Computed values

| Formula | Symmetry | Case | Theory | Remark | Result | observed |
|---|---|---|---|---|---|---|
| Li₃LuAs₂ | #164 | temperature: 300 | r2SCAN | - | lattice thermal conductivity in its best direction at 300 K by the Boltzmann equation in r2SCAN 3.93 W/(m K); lattice thermal conductivity in its worst direction at 300 K by the Boltzmann equation in r2SCAN 3.76 W/(m K); ratio of the best direction's lattice thermal conductivity to the worst's at 300 K by the Boltzmann equation in r2SCAN 1.05; mean lattice thermal conductivity with one isotope of each element at 300 K by the Boltzmann equation in r2SCAN 3.91 W/(m K); mean width of the phonons, as a share of their frequency, in r2SCAN at 300 K 2.4 %; share of the lattice thermal conductivity that is tunnelling between modes at 300 K by the Boltzmann equation in r2SCAN 4 % | - |
| KInBr2 | R-3m | - | r²SCAN+rVV10 | - | volume 35 Å³ per atom | - |
| K₈HfTi₃O₁₂ | #38 | - | r2SCAN | - | volume 16 Å³ per atom | - |
| LiSbS₂ | #15 | - | r2SCAN | - | electronic permittivity 9.33; lowest optical vibration at Γ 56 cm⁻¹; highest vibration at Γ, with the longitudinal shift 336 cm⁻¹; mean frequency of the polar vibrations 64 cm⁻¹ | - |
| Ba(ClO2)2 | C2/m | - | HSE06 | - | calculated band gap 4.6 eV | - |
| TaPt₅Si | #123 | - | r2SCAN | - | density 18.09 g/cm³; energy above competing phases 29 meV/atom; cohesive energy 6.60 eV/atom; states at Fermi level 0.61 per eV per atom | - |
| Ca₂CuFeO₆ | #148 | - | r²SCAN+U | - | density 4.67 g/cm³; energy above competing phases 97 meV/atom | - |
| pyrite-type RhS₂ | - | - | r2SCAN | - | density 5.87 g/cm³; energy above competing phases 91 meV/atom; cohesive energy 4.26 eV/atom; states at Fermi level 0.55 per eV per atom | - |
| RuHg₃ | #221 | - | r2SCAN | the magnetic order is undecided | largest atomic moment 0.39 μB; magnetisation 0.00 T; size of the spin polarisation at Fermi level 0.0 %; lead of parallel spins over the best other order 0.0 meV per magnetic atom | - |
| CaBe₂Cl₆ | #8 | - | HSE06 | - | calculated least direct gap 6.34 eV | - |
| CrSnO₂F | #99 | - | r²SCAN+rVV10 | - | density-of-states mass of the electrons 6.52 mₑ; electron mass in the lightest direction 0.67 mₑ; electron mass in the heaviest direction 13.42 mₑ; electrons' distance to the next band at their edge 0.86 eV; density-of-states mass of the holes 4.82 mₑ; hole mass in the lightest direction 0.55 mₑ | - |
| Cs₃AsO₄ | #62 | - | r²SCAN+rVV10 | - | lowest optical vibration at Γ 32 cm⁻¹; highest vibration at Γ, with the longitudinal shift 823 cm⁻¹ | - |
| A-type Sc₂O₃ | - | - | HSE06 | - | formation energy -3.6 eV per atom | Sc2O3 (Ia-3): formation enthalpy -1906.7 kJ/mol (298 K) |
| Ni₄P₅S₃ | #146 | wavelength: 633, thickness: 200 | r²SCAN, for the best-conducting or the mean polarisation | above a zero of ε1 at 0.81 eV that is too damped to count | energy of the lowest plasmon for the best-conducting or the mean polarisation 22.38 eV | - |
| BaGaSi | #194 | - | PBEsol with the coupling to phonons | - | Sommerfeld coefficient γ 7.05 mJ/(mol K²) | - |
| Ba2SrIn2O6 | I4/mmm | - | DD-r²SCANH with spin-orbit coupling | - | excess of the least direct gap over the band gap by DD-r2SCANH 0.81 eV | - |
| KLaSe₂ | #166 | temperature: 300 | r²SCAN+rVV10 | - | lattice thermal conductivity in its best direction at 300 K by the Boltzmann equation in r2SCAN 5.72 W/(m K); mean lattice thermal conductivity with one isotope of each element at 300 K by the Boltzmann equation in r2SCAN 4.62 W/(m K); share of the heat-carrying phonons' scattering that is by four-phonon collisions at 300 K by the Boltzmann equation in r2SCAN 13 %; free path beyond which half of the heat is carried at 300 K by the Boltzmann equation in r2SCAN 26.2 nm | - |
| Zr₂Al₄C₅ | #166 | - | r2SCAN | - | density 4.40 g/cm³; energy above competing phases 28 meV/atom; cohesive energy 6.31 eV/atom; states at Fermi level 0.17 per eV per atom | - |
| LiCaPd₂H₆ | #225 | - | PBEsol | - | magnetic moment 0.0 μB per atom | - |
| SeO₂ | #19 | - | r²SCAN+rVV10 | - | highest vibration at Γ, without the longitudinal shift 969 cm⁻¹; strongest Raman line between 700 and 1400 cm⁻¹ 891 cm⁻¹; scattering efficiency of the strongest Raman line between 700 and 1400 cm⁻¹ 1186.9 10⁻⁹ per cm and steradian; scattering efficiency of all the Raman lines between 700 and 1400 cm⁻¹, longitudinal ones aside 1220.4 10⁻⁹ per cm and steradian; share of the strongest Raman line between 700 and 1400 cm⁻¹ in the spectrum's area 33 % | - |
| Cu2ZnGeTe4 | Pmm2 | - | r²SCAN+rVV10 | - | volume 27 Å³ per atom | - |
| NaLiS | #129 | - | DD-RSH-CAM | - | calculated band gap 5.4 eV | - |
| ZrRhGe | P-62m | - | r2SCAN | - | volume 17 Å³ per atom | - |
| V₃MoP₄ | #187 | - | r2SCAN | - | formation energy -0.8 eV per atom | - |
| VMnCo₂ | #225 | - | r2SCAN | - | magnetic moment 1.5 μB per atom | - |
| Mo₂Ru₅BeB₂ | #127 | - | r2SCAN | - | formation energy -0.3 eV per atom | - |
| YRhH3 | Cmcm | - | r2SCAN | - | formation energy -0.7 eV per atom | - |
| K₂BeSe₂ | #72 | - | r2SCAN | - | electronic permittivity 3.80 | - |
| olivine-type Ca₂SnS₄ | - | - | r²SCAN+rVV10 | - | volume 26 Å³ per atom | - |
| Lu₂IrSiTe | #194 | - | r²SCAN, from the Fermi surface | - | mean plasma frequency 3.34 eV | - |
| NaCa₂Cu₃Sb₃ | #182 | - | r²SCAN, from the Fermi surface | - | mean plasma frequency 3.34 eV | - |
| B2 RuAl | #221 | species: O2 | r2SCAN | - | energy given off on taking up O2 9.13 eV per molecule; mass that the first step takes up as O2 18.7 % | - |